ordered Cd₀.₂₅Hg₀.₇₅S₀.₂₅Te₀.₇₅ (No. 25), silver substituting for cadmium, 1 out of 4; DFT-HSE06; calculated HOMO-LUMO energy gap ΔEHL: 0.000 eV
Ba₂LuInSe₅ (No. 4), neutral indium vacancy, 36 atoms per supercell; HISS; calculated HOMO-LUMO energy gap ΔEHL: 1.540 eV; total spin moment per cell: 1 Bohr magnetons; max. atomic spin moment ms: 0.412 Bohr magnetons
beta-MoSi₂, rhodium substituting for silicon, 1 out of 18; DFT-PBEsol; calculated HOMO-LUMO energy gap ΔEHL: 0.000 eV
In₃N₂P (No. 146), germanium substituting for indium (site 3 of 4), 1 out of 12; DFT-PBEsol; calculated HOMO-LUMO energy gap ΔEHL: 0.000 eV
Rb2AgCoCl6 (Fm-3m), Au substituting for Co, 1 in 4; DFT-PBEsol; calculated HOMO-LUMO energy gap ΔEHL: 0.000 eV
ordered Ge₆.₅Si₀.₅C (No. 1), lead substituting for germanium (site 2 of 13), 1 out of 26; MS0; calculated HOMO-LUMO energy gap ΔEHL: 0.000 eV
ordered Ga₀.₅Al₀.₅As₀.₈₇₅Sb₀.₁₂₅ (No. 8), neutral arsenic vacancy (site 1 of 7), 32 atoms per supercell; DFT-r2SCAN; calculated HOMO-LUMO energy gap ΔEHL: 0.000 eV
Pb₄Sn₃Se₂Te₅ (No. 8), antimony substituting for lead (site 4 of 4), 1 out of 12; DFT-PBEsol; calculated HOMO-LUMO energy gap ΔEHL: 0.000 eV
BaO₈Cl₂ (No. 70), phosphorus substituting for oxygen (2-fold site), 1 out of 32; DSH; calculated HOMO-LUMO energy gap ΔEHL: 4.396 eV; total spin moment per cell: 1 Bohr magnetons; max. atomic spin moment ms: 0.394 Bohr magnetons
Mg₃Cd₂ZnTe₆ (No. 115), neutral cadmium vacancy, 48 atoms per supercell; DFT-r2SCAN; calculated HOMO-LUMO energy gap ΔEHL: 0.000 eV
Cd2Hg2SeTe3 (P-4m2), Ag substituting for Hg, 1 in 8; PBEsol+D3(BJ); calculated HOMO-LUMO energy gap ΔEHL: 0.000 eV
Pb₆CdTe₇ (No. 139), neutral tellurium vacancy (site 2 of 4), 28 atoms per supercell; DFT-r2SCAN; calculated HOMO-LUMO energy gap ΔEHL: 0.051 eV
zinc-blende GaSb (F-43m), Zr substituting for Ga, 1 in 16; DFT (LDA) (remark: doubtful: the moment doesn't fit the electron count, so bands are partly filled on this k-mesh); calculated HOMO-LUMO energy gap ΔEHL: 0.000 eV
SrZrSe3 (Pnma); DFT-PBEsol; calculated HOMO-LUMO energy gap ΔEHL: 0.159 eV
Cu2ZnGeTe4 (I-42m), Ag substituting for Cu, 1 in 8; r2SCANh; calculated HOMO-LUMO energy gap ΔEHL: 0.364 eV
MgV₂ZrO₆ (No. 146); HISS; calculated HOMO-LUMO energy gap ΔEHL: 3.671 eV; max. atomic spin moment ms: 1.676 Bohr magnetons
Ca₃RuO₆ (No. 148), neutral oxygen vacancy (site 1 of 2), 40 atoms per supercell; DFT-PBEsol; calculated HOMO-LUMO energy gap ΔEHL: 0.000 eV
Ti2Sn3S6Se4 (P3m1), Bi substituting for Se (site 1 of 4), 1 in 12; DFT (LDA); calculated HOMO-LUMO energy gap ΔEHL: 0.000 eV
orthorhombic SiS2 (Ibam), Pt substituting for Si, 1 in 16; vdW-DF2; calculated HOMO-LUMO energy gap ΔEHL: 0.936 eV
perovskite RbUO₃, sodium substituting for rubidium, 1 out of 8; LDA+U; calculated HOMO-LUMO energy gap ΔEHL: 2.892 eV
In6GaP3As4 (R3m); SOGGA; calculated HOMO-LUMO energy gap ΔEHL: 0.000 eV
ordered Ba₀.₅Sr₀.₅SeO₄ (No. 148), nitrogen substituting for oxygen (4-fold site), 3.12% N-doped; DFT-HSE06; calculated HOMO-LUMO energy gap ΔEHL: 2.929 eV; total spin moment per cell: 1 Bohr magnetons; max. atomic spin moment ms: 0.581 Bohr magnetons
ordered Sn₀.₁₂₅Ge₀.₈₇₅ (No. 115), neutral germanium vacancy (site 4 of 4), 32 atoms per supercell; DFT-PBEsol; calculated HOMO-LUMO energy gap ΔEHL: 0.000 eV
ordered In₀.₈₇₅Ga₀.₁₂₅Se (No. 156), neutral indium vacancy (site 7 of 7), 48 atoms per supercell; r2SCANh (remark: doubtful: the step to a band edge, which was taken from another method's bands, may not hold here); calculated HOMO-LUMO energy gap ΔEHL: 0.000 eV